First-principles data

Crystal  Space group  System  Functional  EB of the lowest-lying direct exciton [eV]  Refractive index n at 589 nm with electron-hole interaction  experiment
orthorhombic tridymite (SiO2)  C2221  ε_[100] = +2%, uniaxial  HSE06+BSE  1.375  1.540  unstrained SiO2 (quartz, P3121): refractive index 1.553 (at 589.3 nm, 293 K); unstrained SiO2 (α-quartz, P3121): exciton binding energy 0.6 eV (single crystal, approximate, absorption edge minus first exciton peak)